## C3Nb2Ti (C2/m, monoclinic), neutral C vacancy (site 1 of 2), supercell of 36 atoms
r²SCAN+SOC results
density of states within about 0.4 eV of the Fermi energy: 0.298 states/eV per atom

## KO6Ru2Sc (Imm2, orthorhombic)
HSE06 hybrid DFT results
remark: doubtful: the run may have ended in a false, metastable or unconverged electronic or spin state
density of states within about 0.4 eV of the Fermi energy: 0.179 states/eV per atom
spin polarisation near the Fermi level: -100 %

## BaK2O9Ta3 (P-3m1, trigonal), Zr-for-Ta substitution (site 2 of 2), site fraction 1/6
LAK results
density of states within about 0.4 eV of the Fermi energy: 0.122 states/eV per atom

## AlFeMn2 (P4mm, tetragonal), Ni-for-Mn substitution (next to 4 Al and 8 Mn), site fraction 1/16
r2SCAN meta-GGA results
remark: doubtful
density of states within about 0.4 eV of the Fermi energy: 0.688 states/eV per atom
spin polarisation near the Fermi level: -30.54 %
M_tot per cell: 4.687 μ_B
largest atomic spin magnetic moment: 3.827 μ_B

## CaMn7O12 (Im-3), F substituting for O, 4.17% F
r²SCAN+rVV10 results
remark: not the ground state
density of states within about 0.4 eV of the Fermi energy: 0.151 states/eV per atom
spin polarisation near the Fermi level: 99.79 %
M_tot per cell: 55 μ_B
largest atomic spin magnetic moment: 3.575 μ_B

## CGe4Si (I-4m2, tetragonal), neutral Si self-interstitial, supercell of 30 atoms
r2SCAN meta-GGA results
density of states within about 0.4 eV of the Fermi energy: 0.043 states/eV per atom

## CN3NbW3 (Cm, monoclinic), Bi-for-W substitution (next to 1 C and 5 N), site fraction 1/9
r²SCAN-L results
density of states within about 0.4 eV of the Fermi energy: 0.331 states/eV per atom

## CrIr6Ti (P-6m2, hexagonal), neutral Cr-on-Ir antisite defect (site 1 of 2), supercell of 24 atoms
r²SCAN+rVV10 results
remark: doubtful: the cells may be in different spin or electronic states, so their differences needn't come from the stated change
density of states within about 0.4 eV of the Fermi energy: 0.644 states/eV per atom
M_tot per cell: 4.722 μ_B

## AgAl12Cu3 (Fmmm, orthorhombic), Li-for-Cu substitution (next to 4 Ag and 8 Al), site fraction 1/6
r2SCAN meta-GGA results
density of states within about 0.4 eV of the Fermi energy: 0.278 states/eV per atom

## In5IrZr (P4/mmm, tetragonal), neutral Zr vacancy, supercell of 28 atoms
r²SCAN+SOC results
density of states within about 0.4 eV of the Fermi energy: 0.339 states/eV per atom

## La2NiPt3Si4 (P-4m2, tetragonal)
r2SCAN meta-GGA results
density of states within about 0.4 eV of the Fermi energy: 0.509 states/eV per atom

## Au3Mg2Sc2Zn (P-4m2, tetragonal), neutral Au-on-Zn antisite defect, supercell of 32 atoms
DFT (PBEsol) results
density of states within about 0.4 eV of the Fermi energy: 0.497 states/eV per atom

## Al5S8Zn (F-43m, cubic), Cl-for-S substitution (next to 3 Al and 1 Zn), site fraction 1/32
r2SCAN meta-GGA results
remark: doubtful
density of states within about 0.4 eV of the Fermi energy: 0.155 states/eV per atom

## BaCaIr2N2 (P-4m2, tetragonal), Na-for-Ca substitution, site fraction 1/4
SCAN+rVV10 results
remark: doubtful
density of states within about 0.4 eV of the Fermi energy: 0.416 states/eV per atom

## InSb-IV (Cmcm, orthorhombic), Zr-for-In substitution (site 2 of 2), site fraction 1/12
HSE06 hybrid DFT results
density of states within about 0.4 eV of the Fermi energy: 0.330 states/eV per atom

## CaCoCuGe2 (I-4m2, tetragonal), neutral Ge-on-Cu antisite defect, supercell of 25 atoms
HSE06 hybrid DFT results
remark: doubtful: the cells may be in different spin or electronic states, so their differences needn't come from the stated change
density of states within about 0.4 eV of the Fermi energy: 0.241 states/eV per atom
spin polarisation near the Fermi level: -5.34 %
M_tot per cell: 9.175 μ_B
largest atomic spin magnetic moment: 1.837 μ_B